DFT results

With r2SCAN+rVV10 shifted to the HSE06 gap, we obtain for C10S2Cl6 in Pc, #7 a calculated absorption threshold measured from the band-gap energy of 0.01 eV, a photon energy hν at the 10 per micron onset of direct absorption of 2.78 eV, a linear absorption coefficient (direct transitions, 589 nm) of 0.00 per μm and a limiting efficiency of a 0.5-micrometre-thick solar cell based on the direct absorption spectrum of 7.9 %. Calculations on Ga2SbS4 in I4/m, #87 with r2SCAN+rVV10 shifted to the HSE06 gap yield a calculated absorption threshold measured from the band-gap energy of 0.03 eV, a photon energy hν at the 10 per micron onset of direct absorption of 1.88 eV, a linear absorption coefficient (direct transitions, 589 nm) of 3.0 per μm and a limiting efficiency of a 0.5-micrometre-thick solar cell based on the direct absorption spectrum of 23.6 %. Calculations on Mg2MnN2 in C2/m, #12 with r2SCAN shifted to the HSE06 gap yield a calculated absorption threshold measured from the band-gap energy of 0.55 eV, a photon energy hν at the 10 per micron onset of direct absorption of 1.63 eV, a linear absorption coefficient (direct transitions, 589 nm) of 36 per μm and a limiting efficiency of a 0.5-micrometre-thick solar cell based on the direct absorption spectrum of 13.8 %. With r2SCAN+rVV10 shifted to the HSE06 gap, we obtain for AcPdBr in P-3m1, #164 a calculated absorption threshold measured from the band-gap energy of 0.07 eV, a photon energy hν at the 10 per micron onset of direct absorption of 0.84 eV, a linear absorption coefficient (direct transitions, 589 nm) of 37 per μm and a limiting efficiency of a 0.5-micrometre-thick solar cell based on the direct absorption spectrum of 22.8 %. Calculations on RbAuPuS3 in Cmcm, #63 with r2SCAN+rVV10 shifted to the HSE06 gap yield a calculated absorption threshold measured from the band-gap energy of 0.16 eV, a photon energy hν at the 10 per micron onset of direct absorption of 1.67 eV, a linear absorption coefficient (direct transitions, 589 nm) of 32 per μm and a limiting efficiency of a 0.5-micrometre-thick solar cell based on the direct absorption spectrum of 27.7 %. With r2SCAN+rVV10 shifted to the HSE06 gap, we obtain for KSbS3 in P2_1, #4 a calculated absorption threshold measured from the band-gap energy of 0.11 eV, a photon energy hν at the 10 per micron onset of direct absorption of 2.80 eV, a linear absorption coefficient (direct transitions, 589 nm) of 0.00 per μm and a limiting efficiency of a 0.5-micrometre-thick solar cell based on the direct absorption spectrum of 10.9 %. Calculations on C14H15N5O4 in P-1 with r2SCAN+rVV10 shifted to the HSE06 gap yield a calculated absorption threshold measured from the band-gap energy of 1.26 eV, a photon energy hν at the 10 per micron onset of direct absorption of 3.36 eV, a linear absorption coefficient (direct transitions, 589 nm) of 0.097 per μm and a limiting efficiency of a 0.5-micrometre-thick solar cell based on the direct absorption spectrum of 4.7 %. With r2SCAN+rVV10 shifted to the HSE06 gap, we obtain for NaEu(C2O4)(SO3)·3H2O in P-1, #2 a calculated absorption threshold measured from the band-gap energy of 0.02 eV, a photon energy hν at the 10 per micron onset of direct absorption of 2.22 eV, a linear absorption coefficient (direct transitions, 589 nm) of 0.00 per μm and a limiting efficiency of a 0.5-micrometre-thick solar cell based on the direct absorption spectrum of 16.7 %. Calculations on Rb3Cu2MgCl9 in P-3m1, #164 with r2SCAN shifted to the HSE06 gap yield a calculated absorption threshold measured from the band-gap energy of 0.00 eV, a photon energy hν at the 10 per micron onset of direct absorption of 1.30 eV, a linear absorption coefficient (direct transitions, 589 nm) of 36 per μm and a limiting efficiency of a 0.5-micrometre-thick solar cell based on the direct absorption spectrum of 32.7 %. Calculations on kesterite Ag2ZnSnTe4 with r2SCAN+rVV10 shifted to the HSE06 gap yield a calculated absorption threshold measured from the band-gap energy of 0.10 eV, a photon energy hν at the 10 per micron onset of direct absorption of 1.70 eV, a linear absorption coefficient (direct transitions, 589 nm) of 35 per μm and a limiting efficiency of a 0.5-micrometre-thick solar cell based on the direct absorption spectrum of 26.8 %. Calculations on KVPS5 in C2/m, #12 with r2SCAN+rVV10 shifted to the HSE06 gap yield a calculated absorption threshold measured from the band-gap energy of 0.12 eV, a photon energy hν at the 10 per micron onset of direct absorption of 2.47 eV, a linear absorption coefficient (direct transitions, 589 nm) of 2.3 per μm and a limiting efficiency of a 0.5-micrometre-thick solar cell based on the direct absorption spectrum of 28.4 %. Calculations on CsCaVS4 in P2_1/m, #11 with r2SCAN+rVV10 shifted to the HSE06 gap yield a calculated absorption threshold measured from the band-gap energy of 0.35 eV, a photon energy hν at the 10 per micron onset of direct absorption of 2.81 eV, a linear absorption coefficient (direct transitions, 589 nm) of 0.00 per μm and a limiting efficiency of a 0.5-micrometre-thick solar cell based on the direct absorption spectrum of 7.8 %. With r2SCAN+U shifted to the HSE06 gap, we obtain for Mn(PO4)F in P21/c a calculated absorption threshold measured from the band-gap energy of 0.17 eV, a photon energy hν at the 10 per micron onset of direct absorption of 3.14 eV, a linear absorption coefficient (direct transitions, 589 nm) of 0.00 per μm and a limiting efficiency of a 0.5-micrometre-thick solar cell based on the direct absorption spectrum of 11.0 %. With r2SCAN shifted to the HSE06 gap, we obtain for Ta2CoIrSn2 in Pm, #6 a calculated absorption threshold measured from the band-gap energy of 0.45 eV, a photon energy hν at the 10 per micron onset of direct absorption of 2.25 eV, a linear absorption coefficient (direct transitions, 589 nm) of 4.3 per μm and a limiting efficiency of a 0.5-micrometre-thick solar cell based on the direct absorption spectrum of 19.7 %. Calculations on AgBr2Cl6 in C2/c with r2SCAN+rVV10 shifted to the HSE06 gap yield a calculated absorption threshold measured from the band-gap energy of 0.05 eV, a photon energy hν at the 10 per micron onset of direct absorption of 1.47 eV, a linear absorption coefficient (direct transitions, 589 nm) of 4.4 per μm and a limiting efficiency of a 0.5-micrometre-thick solar cell based on the direct absorption spectrum of 29.4 %. With r2SCAN shifted to the HSE06 gap + spin-orbit coupling, we obtain for TlPb2LaSe4 in P2/m a calculated absorption threshold measured from the band-gap energy of 0.34 eV, a photon energy hν at the 10 per micron onset of direct absorption of 1.84 eV, a linear absorption coefficient (direct transitions, 589 nm) of 17 per μm and a limiting efficiency of a 0.5-micrometre-thick solar cell based on the direct absorption spectrum of 16.3 %.